Simulation summary

β-Ga₂O₃, H interstitial defect, net charge +1 e by r2SCAN -> shortest H–O interatomic distance 1.08 Å, k_stretch(H–O) for the nearest O 12.5 eV/Å², distance between H and its 2nd closest neighboring O atom 1.39 Å, H–O stretching force constant for the 2nd nearest O atom -3.6 eV/Å², d_H–Ga (2 nearest Ga) 2.37 Å, H–Ga stretching force constant for the 2 nearest Ga neighbors 2.8 eV/Å²